Computed values

We ran BEEF-vdW on a (110)-oriented surface of AuBiSr (F-43m) (12.5 Å thick film) (remark: doubtful: it includes the strain energy of another functional's geometry) and found that its surface energy is 0.47 J/m².